Crystal  Method  Remark  Result
W on Ga2AsP (110)  r2SCAN  -  energy per unit interface area 1.74 J/m²
orthorhombic RuB2 (100) deposited on cubic C (111)  r2SCAN+rVV10  -  closest atomic contact across the interface 1.62 Å
body-centered cubic K (111) deposited on hexagonal ZnS (10-10) [4H polytype], lattice match 3  r2SCAN+rVV10  -  closest atomic contact across the interface 2.98 Å; interface dipole Δ -2.51 eV
hexagonal Ba4Ta2O9 (10-10) deposited on orthorhombic LaLuO3 (100), lattice match 2  r2SCAN+rVV10  -  ideal work of separation (W_sep) 0.608 J/m²; closest atomic contact across the interface 2.40 Å; interface dipole Δ -1.11 eV
AgPt on an a-Al2O3 substrate  r2SCAN with HSE06 band edges  a learned potential made the glass; doubtful  p-type Schottky barrier height 4.01 eV
3C-Ag (110)/tetragonal SrS2 (100) interface, lattice match 3  r2SCAN+rVV10 with HSE06 band edges  this method failed a lab check: a barrier's change between two metals on one substrate  n-type Schottky barrier height 1.32 eV; p-type Schottky barrier height 1.06 eV
MoSi2N4/MoS2 van der Waals heterostructure  HSE06 with r2SCAN's spin-orbit shift  -  calculated band gap Eg of the bottom layer 2.07 eV; calculated band gap Eg of the top layer 2.40 eV
C49-TiSi2 on GaAs(110)  r2SCAN  -  energy per unit interface area 1.21 J/m²